Calculated properties

Calculations on Fe2Pt2Cu (C2/m) with r²SCAN yield a Fe 3d contribution to N(E_F) in states per eV per Fe atom of 0.57, a Pt 5d contribution to N(E_F) in states per eV per Pt atom of 0.25 and a Cu 3d contribution to N(E_F) in states per eV per Cu atom of 0.12.
Calculations on ScFe4As12 (Im-3) with r²SCAN yield a Sc 3d contribution to N(E_F) in states per eV per Sc atom of 0.33, a Fe 3d contribution to N(E_F) in states per eV per Fe atom of 0.59, an As 4s contribution to N(E_F) in states per eV per As atom of 0.009 and an As 4p contribution to N(E_F) in states per eV per As atom of 0.10.
Calculations on Sc6GeAs3P2 (C2/m) with r²SCAN yield a Sc 3d contribution to N(E_F) in states per eV per Sc atom of 0.19, a Ge 4s contribution to N(E_F) in states per eV per Ge atom of 0.003, a Ge 4p contribution to N(E_F) in states per eV per Ge atom of 0.64, an As 4s contribution to N(E_F) in states per eV per As atom of 0.002, an As 4p contribution to N(E_F) in states per eV per As atom of 0.14 and a P 3p contribution to N(E_F) in states per eV per P atom of 0.083.
With r²SCAN, we obtain for Hf2RhAs (P2_1/m) a Hf 5d contribution to N(E_F) in states per eV per Hf atom of 0.80, a Rh 4d contribution to N(E_F) in states per eV per Rh atom of 0.28, an As 4s contribution to N(E_F) in states per eV per As atom of 0.014 and an As 4p contribution to N(E_F) in states per eV per As atom of 0.13.
Calculations on Sc3Ru2Pd (P4/mmm) with r²SCAN yield a Sc 3d contribution to N(E_F) in states per eV per Sc atom of 0.41, a Ru 4d contribution to N(E_F) in states per eV per Ru atom of 0.22 and a Pd 4d contribution to N(E_F) in states per eV per Pd atom of 0.073.
Calculations on Sc4BBr5 (C2/m) with r²SCAN yield a Sc 3d contribution to N(E_F) in states per eV per Sc atom of 1.00, a B 2p contribution to N(E_F) in states per eV per B atom of 0.053 and a Br 4p contribution to N(E_F) in states per eV per Br atom of 0.033.
With r²SCAN, we obtain for Y6Co2Ru (Immm) an Y 4d contribution to N(E_F) in states per eV per Y atom of 0.62, a Co 3d contribution to N(E_F) in states per eV per Co atom of 0.77 and a Ru 4d contribution to N(E_F) in states per eV per Ru atom of 0.27.
With r2SCAN+rVV10, we obtain for NbNi2TeSe (Pnma) a Ni 3d contribution to N(E_F) in states per eV per Ni atom of 0.70, a Nb 4d contribution to N(E_F) in states per eV per Nb atom of 0.79, a Te 5s contribution to N(E_F) in states per eV per Te atom of 0.010, a Te 5p contribution to N(E_F) in states per eV per Te atom of 0.33 and a Se 4p contribution to N(E_F) in states per eV per Se atom of 0.24.